Calculated properties

| formula | system | theory | remark | result |
|---|---|---|---|---|
| the aqueous cleavage of the Si-F bond of Si(SiH3)3-F (a cluster model of silicon after a halogen's etch) by HO2⁻ (keeping its O-O bond) | 3 further explicit waters, etchant at 1 mol/L, associative path | ωB97M-V/C-PCM//B3LYP-D4 | this method missed its lab check; the change with temperature is unreliable; another of the molecules may react from a side branch more easily | per-bond log10 TST rate (rate in s⁻¹) for 1 M etchant at T = 80 °C 6.9 |
| the aqueous cleavage of the Y-O bond of Y(OH)2(H2O)-OSi(OH)3 (a cluster model of a silicate of Y) by water | 3 further explicit waters, in pure water, hydrolysis | ωB97M-V/C-PCM//B3LYP-D4 | this method missed its lab check; the change with temperature is unreliable; the metal has fewer neighbors than in many solids, so may react far more easily than its film; the metal may hold too few waters; ωB97M-V's barriers on metals are below measured ones; forms with a further bridge, which can be much lower, were left out | base-10 logarithm of the per-bond Eyring rate (s⁻¹) in neat water at 80 °C 7.2; base-10 logarithm of the per-bond Eyring rate (s⁻¹) in neat water at 160 °C 8.3 |
| hydrolysis of the Si–F bond of Si(OH)3-F in water | extra explicit H2O: 2, medium: pure water, mechanism: associative | r2SCAN-D4/SMD//B3LYP-D4 | this method missed its lab check; the change with temperature is unreliable | base-10 logarithm of the per-bond Eyring rate (s⁻¹) in neat water at 80 °C 1.5; base-10 logarithm of the per-bond Eyring rate (s⁻¹) in neat water at 160 °C 1.8 |
| Ga(OH)2(H2O)-PH2 + H2O2 reaction in water (Ga–P bond oxidation, cluster model of GaP) | stepwise oxidation, etchant concentration 1 mol/L, no extra explicit H2O | ωB97M-V/C-PCM//B3LYP-D4 | this method missed its lab check; the change with temperature is unreliable; B3LYP-D4 and ωB97M-V disagree, so the saddle may be misplaced; probably too high, as this functional overestimates saddles with a long O-O bond; the metal has fewer neighbors than in many solids, so may react far more easily than its film; the metal may hold too few waters; ωB97M-V's barriers on metals are below measured ones | per-bond log10 TST rate (rate in s⁻¹) for 1 M etchant at T = 80 °C -2.2 |
| the aqueous cleavage of the Ti-O bond of Ti(OH)3-OTi(OH)3 (a cluster model of TiO2) by HF2⁻ | 1 further explicit water, etchant at 1 mol/L, a path on which the metal first binds the new group | r2SCAN-D4/SMD//B3LYP-D4 | this method missed its lab check; the change with temperature is unreliable; the metal has fewer neighbors than in many solids, so may react far more easily than its film; the metal may hold too few waters; with so few waters the barrier may be far off; ωB97M-V's barriers on metals are below measured ones; forms with a further bridge, which can be much lower, were left out | per-bond log10 TST rate (rate in s⁻¹) for 1 M etchant at T = 80 °C 5.5 |
| Hf–O rupture in Hf(OH)3–OY(OH)2(H2O) by O–O-retaining H2O2 in aqueous medium (cluster model, doped or mixed HfO2) | 3 additional explicit waters, etchant concentration 1 mol/L, via initial coordination of the entering group to the metal | PBE0-D3(BJ)/SMD//B3LYP-D4 | this method missed its lab check; the change with temperature is unreliable; the metal has fewer neighbors than in many solids, so may react far more easily than its film; the metal may hold too few waters; ωB97M-V's barriers on metals are below measured ones; forms with a further bridge, which can be much lower, were left out | per-bond log10 TST rate (rate in s⁻¹) for 1 M etchant at T = 80 °C 3.8 |
| H3O⁺-mediated Ge–O bond hydrolysis in Ge(OH)3–OGe(OH)3 (GeO2 cluster model) in aqueous solution | cluster-continuum, 1 added explicit waters, etchant at 1 M, addition–elimination via an adduct | ωB97M-V/C-PCM//B3LYP-D4 | this method missed its lab check; the change with temperature is unreliable; with so few waters the barrier may be far off | per-bond log10 TST rate (rate in s⁻¹) for 1 M etchant at T = 80 °C 4.2; per-bond log10 TST rate (rate in s⁻¹) for 1 M etchant at T = 160 °C 4.2 |
| Hf-O bond-breaking step in the wet etch of Hf(OSiH3)2(OH)-OSiH3 (cluster model of Hf silicate) by aqueous H2O2 (O-O bond retained) | 3 additional explicit waters, etchant concentration 1 mol/L, via initial coordination of the entering group to the metal | PBE0-D3(BJ)/SMD//B3LYP-D4 | this method missed its lab check; the change with temperature is unreliable; the metal has fewer neighbors than in many solids, so may react far more easily than its film; the metal may hold too few waters; ωB97M-V's barriers on metals are below measured ones; forms with a further bridge, which can be much lower, were left out | per-bond log10 TST rate (rate in s⁻¹) for 1 M etchant at T = 80 °C 5.1 |
| cleavage of the Y–O bond by HCl in water for the YCl2(H2O)-OY(OH)2(H2O) cluster model of Y2O3 | 1 M pre-complexed etchant, +3 explicit H2O, new metal-ligand bond forms first | LC-ωPBE-D3(BJ)/SMD//B3LYP-D4 | this method missed its lab check; the change with temperature is unreliable; the metal has fewer neighbors than in many solids, so may react far more easily than its film; the metal may hold too few waters; ωB97M-V's barriers on metals are below measured ones; forms with a further bridge, which can be much lower, were left out | log10 of the per-bond transition state theory rate in s⁻¹ at 80 °C with 1 M preformed etchant complex 5.8 |
| Zr-N bond breaking by aqueous HF etchant on surface-oxidized Zr nitride (surface cluster model ZrF3-NH2) | 3 additional explicit waters, etchant concentration 1 mol/L, via initial coordination of the entering group to the metal | LC-ωPBE-D3(BJ)/SMD//B3LYP-D4 | this method missed its lab check; the change with temperature is unreliable; the metal has fewer neighbors than in many solids, so may react far more easily than its film; the metal may hold too few waters; ωB97M-V's barriers on metals are below measured ones | per-bond log10 TST rate (rate in s⁻¹) for 1 M etchant at T = 80 °C 5.9 |
| aqueous Si–O hydrolysis (cluster: SiH2(GeH3)-OH, model for: SiGe, reagent: H2O, assisting species: H3PO4) | 3 added explicit waters, c(etchant) = 1 mol/L, along the associative path | ωB97M-V/C-PCM//B3LYP-D4 | this method missed its lab check; the change with temperature is unreliable | per-bond log10 TST rate (rate in s⁻¹) for 1 M etchant at T = 80 °C 1.0; per-bond log10 TST rate (rate in s⁻¹) for 1 M etchant at T = 160 °C 1.5 |
| breaking of the Hf-O bond in a cluster model of HfO2, Hf(OH)2F-OHf(OH)3, by aqueous H2O2 along a pathway that preserves the latter's O-O bond | 3 additional explicit waters, etchant concentration 1 mol/L, via initial coordination of the entering group to the metal | LC-ωPBE-D3(BJ)/SMD//B3LYP-D4 | this method missed its lab check; the change with temperature is unreliable; the metal has fewer neighbors than in many solids, so may react far more easily than its film; the metal may hold too few waters; ωB97M-V's barriers on metals are below measured ones; forms with a further bridge, which can be much lower, were left out | per-bond log10 TST rate (rate in s⁻¹) for 1 M etchant at T = 80 °C 3.1 |
| HF2⁻ attack on a SiH(GeH3)2-OH cluster representing SiGe with Si–O bond rupture in aqueous medium | 3 added explicit waters, c(etchant) = 1 mol/L, along the associative path | ωB97M-V/C-PCM//B3LYP-D4 | this method missed its lab check; the change with temperature is unreliable | per-bond log10 TST rate (rate in s⁻¹) for 1 M etchant at T = 80 °C 3.8 |
| aqueous cleavage of the Sn-O bond of Sn(OH)3-OGa(OH)2(H2O) (a cluster model of an oxide of In, Ga, Zn or Sn, such as IGZO or ITO) by HF with H3O⁺ | 1 M pre-complexed etchant, +3 explicit H2O, new metal-ligand bond forms first | r2SCAN-D4/SMD//B3LYP-D4 | this method missed its lab check; the change with temperature is unreliable; the metal has fewer neighbors than in many solids, so may react far more easily than its film; the metal may hold too few waters; ωB97M-V's barriers on metals are below measured ones; forms with a further bridge, which can be much lower, were left out | log10 of the per-bond transition state theory rate in s⁻¹ at 80 °C with 1 M preformed etchant complex 4.1 |
| peroxyacetic acid oxidation of the Si-Si bond in Si(OH)3-Si(GeH3)3, a cluster model of SiGe, in water | stepwise oxidative pathway, 1 M etchant, 3 added explicit waters | PBE0-D3(BJ)/SMD//B3LYP-D4 | this method missed its lab check; the change with temperature is unreliable | per-bond log10 TST rate (rate in s⁻¹) for 1 M etchant at T = 80 °C 0.4 |
| reaction of TaO(OH)2-NHTaO(OH)2 (a model cluster for the oxidized tantalum nitride surface) with H2O2 in water that breaks the Ta–N bond without O–O cleavage | 3 additional explicit waters, etchant concentration 1 mol/L, via initial coordination of the entering group to the metal | PBE0-D3(BJ)/SMD//B3LYP-D4 | this method missed its lab check; the change with temperature is unreliable; the metal has fewer neighbors than in many solids, so may react far more easily than its film; the metal may hold too few waters; ωB97M-V's barriers on metals are below measured ones; forms with a further bridge, which can be much lower, were left out | per-bond log10 TST rate (rate in s⁻¹) for 1 M etchant at T = 80 °C 7.4 |
| the aqueous cleavage of the Si-O bond of Si(NH2)3-OSiH3 (a cluster model of silicon oxynitride) by H3PO4 with H3O⁺ | 3 further explicit waters, etchant at 1 mol/L, its parts already together, associative path | LC-ωPBE-D3(BJ)/SMD//B3LYP-D4 | this method missed its lab check; the change with temperature is unreliable; probably overstates the barrier, as another protonated group would leave first | log10 of the per-bond transition state theory rate in s⁻¹ at 80 °C with 1 M preformed etchant complex 1.5; log10 of the per-bond transition state theory rate in s⁻¹ at 160 °C with 1 M preformed etchant complex 3.6 |
| the aqueous cleavage of the Si-O bond of Si(OH)F2-OSiH3 (a cluster model of SiO2) by water | 2 further explicit waters, in pure water, associative path | LC-ωPBE-D3(BJ)/SMD//B3LYP-D4 | this method missed its lab check; the change with temperature is unreliable | base-10 logarithm of the per-bond Eyring rate (s⁻¹) in neat water at 80 °C 3.2; base-10 logarithm of the per-bond Eyring rate (s⁻¹) in neat water at 160 °C 3.5 |
| Si–H bond cleavage in Si(SiH3)3-H (Si cluster model) by H2O in aqueous solution | direct pathway with no adduct intermediate, in pure water, 2 extra water molecules treated explicitly | LC-ωPBE-D3(BJ)/SMD//B3LYP-D4 | this method missed its lab check; the change with temperature is unreliable | base-10 logarithm of the per-bond Eyring rate (s⁻¹) in neat water at 80 °C -12.7; base-10 logarithm of the per-bond Eyring rate (s⁻¹) in neat water at 160 °C -9.6 |
| aqueous cleavage of the Ge-Ge bond of GeH2-Ge on an edge of a ten-atom cage cut from germanium and capped with H, as on a (100) face (a cluster model of germanium) by F⁻ | direct mechanism with no adduct intermediate, 3 additional explicit waters, etchant concentration 1 mol/L | r2SCAN-D4/SMD//B3LYP-D4 | this method missed its lab check; the change with temperature is unreliable; ωB97M-V's barriers for Ge and SiGe are far above those from measured etch rates | per-bond log10 TST rate (rate in s⁻¹) for 1 M etchant at T = 80 °C -9.8 |
| Si-N bond-breaking reaction in wet etching of silicon nitride (modeled as a Si(NH2)2(OH)-NH2 cluster) by aqueous HF2⁻ with NH4⁺ | associative route in 1 M pre-associated etchant with 3 extra explicit solvent waters | r2SCAN-D4/SMD//B3LYP-D4 | this method missed its lab check; the change with temperature is unreliable; ωB97M-V's Si-N barriers are far below those from measured etch rates | log10 of the per-bond transition state theory rate in s⁻¹ at 80 °C with 1 M preformed etchant complex 9.1 |
| oxidative reaction between the ClO⁻ ion and the Si–H bond of Si(GeH3)3–H (model cluster for SiGe) in aqueous medium | stepwise oxidative pathway, 1 M etchant, 3 added explicit waters | LC-ωPBE-D3(BJ)/SMD//B3LYP-D4 | this method missed its lab check; the change with temperature is unreliable; only the oxidant's O transfer was searched, and its Cl transfer may be much faster | per-bond log10 TST rate (rate in s⁻¹) for 1 M etchant at T = 80 °C -7.6 |
| Si–N bond cleavage by aqueous HF2⁻ in the silicon nitride cluster model SiF3-NHSiF3 | 3 added explicit waters, c(etchant) = 1 mol/L, along the associative path | ωB97M-V/C-PCM//B3LYP-D4 | this method missed its lab check; the change with temperature is unreliable; ωB97M-V's Si-N barriers are far below those from measured etch rates | per-bond log10 TST rate (rate in s⁻¹) for 1 M etchant at T = 80 °C 7.2 |
| the aqueous cleavage of the Si-N bond of SiF3-N(SiH3)2 (a cluster model of silicon nitride) by HF | 2 further explicit waters, etchant at 1 mol/L, associative path | DLPNO-CCSD(T)/CBS//B3LYP-D4 plus ωB97M-V/SMD solvation | this method missed its lab check; the change with temperature is unreliable; ωB97M-V's Si-N barriers are far below those from measured etch rates | per-bond log10 TST rate (rate in s⁻¹) for 1 M etchant at T = 80 °C 4.6 |